Within r2SCAN meta-GGA, monoclinic NaTaSiO5 (space group C2/c) is found to have a volume per atom of 12 Å³ per atom. LaAu3Zn2 (space group P6/mmm) was studied in r2SCAN meta-GGA, where its volume per atom equals 20 Å³ per atom. rhombohedral Ag16Ta15ReO48 (space group R-3) was studied in r2SCAN meta-GGA, where its volume per atom equals 12 Å³ per atom. hexagonal PtZn2Ga (space group P63/mmc) was studied in r2SCAN meta-GGA, where its volume per atom equals 16 Å³ per atom.